DFT results

| Compound | Theory | Remark | Reaction energy (each species adsorbed separately) [eV] |
|---|---|---|---|
| decomposition of surface-bound CH<sub>3</sub>C(CH<sub>2</sub>)C(CH<sub>2</sub>)CH<sub>2</sub> to surface-bound CH<sub>3</sub>C(CH)C(CH<sub>2</sub>)CH<sub>2</sub> and hydrogen adatom on Ru(10-15) | rev-vdW-DF2 | not checked against measurements | -0.15 |